First-principles data

Compound, Symmetry, Theory, Elastic constant (C44) [GPa], Elastic constant (C55) [GPa], Elastic constant (C66) [GPa]
TbPd2Ge, Pnma, r²SCAN, 37.4, 54.6, 51.2